First-principles data

- L12 Fe3Ge, Cd on the Fe site (Cd_Fe), 1 in 24: DFT-LDA D(E) averaged from about 0.4 eV below to about 0.4 eV above EF 1.058 states/eV per atom, DOS spin polarization near EF -56.00 %, total magnetic moment per cell 45.72 μ_B, largest local spin magnetic moment μ_spin 2.083 μ_B